* rhombohedral perovskite AlBiO3(11-20) surface, d_slab = 10.8 Å: HSE06@PBE calculated minimum direct band gap 3.643 eV
* In4GaAlN6 [Cm]: PBEsol CBM effective mass 0.08 m0
* Al2Ga2InAs5 [R3m, #160], Sn-on-As substitution (Sn(As)) (next to 4 Al), 1 out of 20: PBEsol (remark: doubtful: the moment doesn't fit the electron count, so bands are partly filled on this k-mesh) calculated HOMO-LUMO energy gap ΔEHL 0.000 eV
* Pb2Au4Zr3 [P-62m, #189]: PBEsol atomic volume 20.0 A^3/atom